crystal & case & functional & remark & result \\
\hline
monoclinic (P21/c) ZrO2 with Sb on 12.5% of the cation sites and compensating vacancies on 3.12% of the O sites & stress-free, one quasi-random Zr28Sb4O62 cell & r²SCAN+rVV10 & - & one third of the trace of the static dielectric tensor at fixed strain 22.6; ε_min^S (static, smallest principal value) 18.5; intermediate principal value of the clamped static dielectric tensor 23.0; largest principal static dielectric constant at fixed strain 26.3 \\
tetragonal (P42/nmc) ZrO2 with Sc on 6.25% of the cation sites and compensating vacancies on 1.56% of the O sites & clamped to the polar phase's (111) plane at +1% biaxial strain, in its own lowest orientation, one quasi-random Zr30Sc2O63 cell & LDA & the same calculation in r2SCAN+rVV10 missed its lab check & one third of the trace of the static dielectric tensor at fixed strain 41.5; zero-frequency out-of-plane permittivity, strain-clamped, with the fourfold axis roughly 55° from the film normal 32.4; ε_min^S (static, smallest principal value) 20.8; intermediate principal value of the clamped static dielectric tensor 42.4; largest principal static dielectric constant at fixed strain 61.4 \\